First-principles data

CrNaSSe [No. 160], evaluated at temperature T = 600 K
functional: DFT (r2SCAN)
median speed (heat carriers along the best direction): 2.1 km/s
median lifetime (heat carriers along the best direction): 3.3 ps

Ca2Sb [No. 139]
functional: r²SCAN + SOC
remark: The undoped crystal's own electrons and holes change the coefficient by 10 μV/K or more up to 10²⁰ per cm³ at 300 K, up to 10²¹ at 600 K and up to 10²¹ at 900 K, and the second set's often at heavier doping and lower temperature too. Those values, of which some even have their sign reversed, hang on the gap, and on giving electrons and holes the same relaxation time. r2SCAN usually makes a gap too narrow. HSE06 gives these bands a gap of 0.43 eV
undoped conductivity over relaxation time (300 K): 0.81 ×10¹⁸ per Ω m s
undoped conductivity over relaxation time (600 K): 4.1 ×10¹⁸ per Ω m s
undoped conductivity over relaxation time (900 K): 7.9 ×10¹⁸ per Ω m s

BiS3Sc [No. 11]
functional: r²SCAN+rVV10
mean phonon frequency (Bi): 76 cm-1
mean phonon frequency (Sc): 206 cm-1
mean phonon frequency (S): 222 cm-1

CrO7SbY2 [No. 74], evaluated at temperature T = 300 K
functional: r²SCAN+U
lattice thermal conductivity (a): 3.7 W/(m K)
lattice thermal conductivity (b): 4.3 W/(m K)
lattice thermal conductivity (c): 3.4 W/(m K)

Ba4P4Ti [No. 218], evaluated at temperature T = 600 K
functional: r²SCAN+rVV10
cubic forces at classical thermal displacements percent of harmonic: 26
four phonon percent of heat carrying phonons scattering: 11
tunnelling percent of conductivity: 26

ordered AlSb0.125As0.875 [No. 216]
functional: DFT (r2SCAN)
highest phonon frequency: 394 cm-1
mean phonon frequency: 233 cm-1
Debye temperature of the mean phonon frequency: 448 K
widest phonon gap: 101 cm-1
zero point energy: 43.4 meV/atom
isochoric specific heat at 298 K: 0.409 J/(g K)

Ag3F3MoO3 [No. 146]
functional: DFT (r2SCAN)
highest polar longitudinal frequency: 862 cm-1

Cu2FeGeS4 [I-42m]
functional: r²SCAN and PBEsol+U
static dielectric constant: 12